Simulation summary

Within DFT (PBEsol), Pt7Ag [Fm-3m] is found to have a polycrystalline longitudinal sound velocity of 4.311 km s⁻¹, a transverse acoustic velocity v_T in polycrystalline form of 2.017 km s⁻¹ and a Θ_D (elastic) of 273.2 K.